At the MEAM (force field) level, MnFe2Co in R-3m shows an arithmetic mean of the Voigt and Reuss shear moduli of 53.48 GPa, a modulus of elasticity (Hill average) of 145.7 GPa, an elastic constant C<sub>11</sub> of 263.6 GPa, an elastic constant C<sub>12</sub> of 134.5 GPa, an elastic constant C<sub>13</sub> of 121.8 GPa and an elastic constant C<sub>33</sub> of 304.7 GPa.